DFT results

cubic Pt₆ZrY (Fm3̄m)
functional: DFT-r2SCAN
net magnetic moment μ: 0.0 Bohr magnetons per atom

Ba4Nb2O9 (P63/m)
functional: DFT-r2SCAN
shear modulus μ: 33 GPa
modulus of elasticity in tension: 88 GPa